* a-InGaZnO4 (cooling rate 270 K/ps), Zn atom (with a share of the trapped electrons; neighbours O at 1.90, 1.97 and 2.48 Å; nearest metal Zn at 2.68 Å; 1.4 Å from the defect) at an O vacancy (charge 0; the missing O was bonded to 1 In and 2 Zn; nearest metals Zn at 1.4 Å, In at 1.7 Å, Zn at 1.8 Å, In at 3.2 Å and Zn at 3.5 Å): LAK on r2SCAN geometries (remark: such values missed their lab check; a learned potential made the glass; the structure isn't a minimum in HSE06) ⁶⁷Zn quadrupole coupling constant (C_Q) 42.5 MHz, quadrupolar asymmetry 0.31